Computed values

Compound & Symmetry & Case & Method & Remark & Result \\
\hline
ordered Ge0.4375Si0.5625 & Pm, No. 6 & Si-site vacancy (V_Si), site 1a at 0.13 0 0.12 & DD-RSH-CAM & further charges may be stable & charge-state transition level (2-/1-) referenced to the VBM 0.77 eV; charge-state transition level (2-/1-) under the CBM 0.14 eV \\
CsSi(P2O7)F & P21 & F vacancy & r2SCAN with HSE06 band edges & - & charge-state transition level (0/1+) referenced to the VBM 4.90 eV; charge-state transition level (0/1+) under the CBM 2.37 eV; charge-state transition level (1-/0) referenced to the VBM 5.62 eV; charge-state transition level (1-/0) under the CBM 1.65 eV \\
anatase titanium dioxide & - & N atom occupying an O lattice site (N_O) & r2SCAN meta-GGA & - & charge-state transition level (1-/5+) referenced to the VBM 1.31 eV \\
BaSrZn2O2Se2 & P3m1, No. 156 & O-site vacancy (V_O), site 1c at 2/3 1/3 0.45 & DD-RSH-CAM & further charges may be stable & charge-state transition level (1+/2+) referenced to the VBM 2.05 eV; charge-state transition level (1+/2+) under the CBM 1.96 eV; charge-state transition level (0/1+) referenced to the VBM 2.46 eV; charge-state transition level (0/1+) under the CBM 1.55 eV \\
Sr2O(CN2) & R-3m, No. 166 & O antisite on the N site (O_N) & DD-RSH-CAM & - & charge-state transition level (1-/1+) referenced to the VBM 4.15 eV; charge-state transition level (1-/1+) under the CBM 2.24 eV; charge-state transition level (2-/1-) referenced to the VBM 6.09 eV; charge-state transition level (2-/1-) under the CBM 0.30 eV \\
orthorhombic perovskite calcium zirconate & - & O interstitial (O_i) & r2SCAN with HSE06 band edges & - & charge-state transition level (2+/3+) referenced to the VBM 0.58 eV; charge-state transition level (2+/3+) under the CBM 5.06 eV; charge-state transition level (1+/2+) referenced to the VBM 0.66 eV; charge-state transition level (1+/2+) under the CBM 4.98 eV; charge-state transition level (0/1+) referenced to the VBM 0.87 eV; charge-state transition level (0/1+) under the CBM 4.77 eV \\
Ca6HfO8 & Fm-3m, No. 225 & Co atom occupying a Hf lattice site (Co_Hf) & HSE06 hybrid DFT & further charges may be stable & charge-state transition level (0/1+) referenced to the VBM 0.78 eV; charge-state transition level (0/1+) under the CBM 5.07 eV; charge-state transition level (1-/0) referenced to the VBM 2.24 eV; charge-state transition level (1-/0) under the CBM 3.61 eV; charge-state transition level (2-/1-) referenced to the VBM 3.15 eV; charge-state transition level (2-/1-) under the CBM 2.70 eV \\
MgCdGe2As4 & I-4, No. 82 & As-site vacancy (V_As) & r2SCAN+rVV10 with HSE06 band edges & - & charge-state transition level (0/1+) referenced to the VBM 0.26 eV; charge-state transition level (0/1+) under the CBM 0.86 eV; charge-state transition level (1-/0) referenced to the VBM 0.39 eV; charge-state transition level (1-/0) under the CBM 0.72 eV \\
NaErO2 & C2/c, No. 15 & Er interstitial (Er_i) & HSE06 hybrid DFT & 4f levels left out & charge-state transition level (2+/3+) referenced to the VBM 5.15 eV; charge-state transition level (2+/3+) under the CBM 0.72 eV \\
tetragonal rutile tin dioxide & - & Al-Ga pair (Al_Sn–Ga_Sn) & PBE0 & - & charge-state transition level (2-/1-) referenced to the VBM 1.92 eV \\
AgGaSiS4 & I-4, No. 82 & P atom occupying a Si lattice site (P_Si) & r2SCAN with HSE06 band edges & further charges may be stable & charge-state transition level (1-/1+) referenced to the VBM 2.23 eV; charge-state transition level (1-/1+) under the CBM 1.32 eV \\
GeSiS4 & I-4 & Mn on Ge's site & HSE06 hybrid DFT & - & charge-state transition level (0/1+) referenced to the VBM 0.27 eV; charge-state transition level (0/1+) under the CBM 3.31 eV; charge-state transition level (1-/0) referenced to the VBM 1.05 eV; charge-state transition level (1-/0) under the CBM 2.53 eV; charge-state transition level (2-/1-) referenced to the VBM 2.17 eV; charge-state transition level (2-/1-) under the CBM 1.41 eV \\
Pb2ZrTiO6 (PZT 50/50) & P4mm, No. 99 & Tl atom occupying a Pb lattice site (Tl_Pb) & DD-RSH-CAM & - & charge-state transition level (1-/1+) referenced to the VBM 1.13 eV; charge-state transition level (1-/1+) under the CBM 2.76 eV \\
Sb2(SO4)3 (antimony(III) sulfate) & P21/c, No. 14 & F atom occupying an O lattice site (F_O), site 4e at 0.09 0.55 0.24 & r2SCAN with HSE06 band edges & - & charge-state transition level (1-/1+) referenced to the VBM 2.66 eV; charge-state transition level (1-/1+) under the CBM 2.92 eV \\
Ca2SiSe4 & Pnma & Se on Si's site & DD-RSH-CAM & - & charge-state transition level (0/2+) referenced to the VBM 1.45 eV; charge-state transition level (0/2+) under the CBM 2.76 eV; charge-state transition level (1-/0) referenced to the VBM 2.52 eV; charge-state transition level (1-/0) under the CBM 1.69 eV; charge-state transition level (2-/1-) referenced to the VBM 2.63 eV; charge-state transition level (2-/1-) under the CBM 1.58 eV \\
Ca4GeN4 & P21/c, No. 14 & Ge antisite on the N site (Ge_N), site 4e at 0.4 0.52 0.61 & HSE06 hybrid DFT & further charges may be stable & charge-state transition level (1-/0) referenced to the VBM 1.78 eV; charge-state transition level (1-/0) under the CBM 0.68 eV \\
ordered Mg0.5Cd0.5Te & P-4m2, No. 115 & F atom occupying a Te lattice site (F_Te) & HSE06 hybrid DFT & - & charge-state transition level (1-/1+) referenced to the VBM 1.70 eV; charge-state transition level (1-/1+) under the CBM 0.66 eV \\
Hf2Pd2AlSb & I-42d, No. 122 & Hf-site vacancy (V_Hf) & r2SCAN with HSE06 band edges & further charges may be stable & charge-state transition level (2-/0) referenced to the VBM 0.24 eV; charge-state transition level (2-/0) under the CBM 0.45 eV; charge-state transition level (3-/2-) referenced to the VBM 0.57 eV; charge-state transition level (3-/2-) under the CBM 0.12 eV \\
monoclinic Sr2ScSbO6 & - & Li atom occupying a Sr lattice site (Li_Sr) & DD-RSH-CAM & - & charge-state transition level (0/1+) referenced to the VBM 1.48 eV; charge-state transition level (0/1+) under the CBM 5.85 eV; charge-state transition level (1-/0) referenced to the VBM 1.82 eV; charge-state transition level (1-/0) under the CBM 5.51 eV \\
MgTe2O5 & Pbcn, No. 60 & O interstitial (O_i) & HSE06 hybrid DFT & further charges may be stable & charge-state transition level (1-/0) referenced to the VBM 1.28 eV; charge-state transition level (1-/0) under the CBM 2.09 eV; charge-state transition level (2-/1-) referenced to the VBM 1.36 eV; charge-state transition level (2-/1-) under the CBM 2.01 eV \\
KCaF3 & Pnma & S on F's site, site 8d at 0.21 0.54 0.71 & r2SCAN with HSE06 band edges & further charges may be stable & charge-state transition level (1-/0) referenced to the VBM 4.96 eV; charge-state transition level (1-/0) under the CBM 4.01 eV \\
Sb2F7 & P21/m & S on F's site, site 2e at 0.34 0.25 0.62 & r2SCAN+rVV10 with HSE06 band edges & further charges may be stable & charge-state transition level (1+/3+) referenced to the VBM 1.42 eV; charge-state transition level (1+/3+) under the CBM 3.93 eV; charge-state transition level (0/1+) referenced to the VBM 1.96 eV; charge-state transition level (0/1+) under the CBM 3.39 eV; charge-state transition level (1-/0) referenced to the VBM 2.41 eV; charge-state transition level (1-/0) under the CBM 2.94 eV \\
GeSiO4 & P3121 & Cl on O's site, site 6c at 0.13 0.72 0.79 & r2SCAN with HSE06 band edges & - & charge-state transition level (0/1+) referenced to the VBM 4.64 eV; charge-state transition level (0/1+) under the CBM 1.86 eV; charge-state transition level (1-/0) referenced to the VBM 4.89 eV; charge-state transition level (1-/0) under the CBM 1.61 eV \\
ZrO2 & P42/nmc & Y on Zr's site & HSE06 hybrid DFT & - & charge-state transition level (1-/1+) referenced to the VBM 1.26 eV; charge-state transition level (1-/1+) under the CBM 4.46 eV \\